C20H22N2O10 (P-1, no. 2) / r2SCAN+rVV10 / elastic stiffness constant C24: -4.4 GPa / elastic stiffness constant C25: 0.7 GPa / elastic stiffness constant C26: -13.5 GPa / elastic stiffness constant C34: 1.6 GPa / elastic stiffness constant C35: 0.6 GPa / elastic stiffness constant C36: -2.5 GPa
ordered Zr0.5Ti0.5Pt3 (P63/mmc, no. 194) / r²SCAN / Zr 4d orbital occupancy per atom: 2.9 / normalized first moment of the occupied Zr 4d projected density of states about EF: -3.96 eV / Ti 3d orbital occupancy per atom: 2.7 / normalized first moment of the occupied Ti 3d projected density of states about EF: -3.29 eV / Pt 5d orbital occupancy per atom: 9.0 / normalized first moment of the occupied Pt 5d projected density of states about EF: -3.92 eV
ordered Hf0.5Zr2.5Al (Pbam, no. 55) / r²SCAN / V/N: 21 Å^3/atom
HfRhZn3 (P21/m) / r²SCAN / unscreened Drude ħω_p: 3.25 eV / minimum unscreened plasma energy over polarizations: 2.76 eV / energy of the lowest plasmon mode: 14.48 eV / Q_LSP (−ε′/ε″) at 633 nm: 0.03 / solar absorptivity of the opaque material: 43 % / daylight transmittance of a 10 nm film: 21 %
Ti2CoIrSb2 (Pm, no. 6) / r²SCAN / conduction-band effective mass along a: 1.7 mₑ / me* along b: 2.6 mₑ
CuZnPu2O8 (Cmmm, no. 65) / r²SCAN / calculated energy gap: 0.3 eV
LaMgPt2Ga (I-4m2, no. 119) / r²SCAN / bulk elastic modulus: 108 GPa
GeO2 (Fddd, no. 70) / r²SCAN / b-axis hole effective mass: 3.2 mₑ / a-axis hole effective mass: 5.8 mₑ / hole effective mass along the c axis: 14 mₑ